Computed values

Within ωB97M-V//r2SCAN+rVV10, the reaction O-[C4H12NSi]* + Hf(MeCp)2Me(OMe) → O-Hf(MeCp)2(OMe)* + [C4H12NSi]Me (Hf(MeCp)2Me(OMe) = methoxo(methyl)bis(methylcyclopentadienyl)hafnium) at a full inhibitor layer of bis(dimethylamino)dimethylsilane (bound by SiMe2(NMe2)2 + H* → SiC4H12N* + C2H7N; 2.1 per nm²) on amorphous SiO2 with 4.1 OH per nm² (1.45 nm² cell) (remark: not checked against measurements; a higher saddle may lie on the way; an unconfirmed saddle; one patch of a glass that a learned potential made; the slab has a lower form) is found to have an E_TS − E(separated reactants) of 1.73 eV and a barrier height measured from the adsorbed state of 2.79 eV.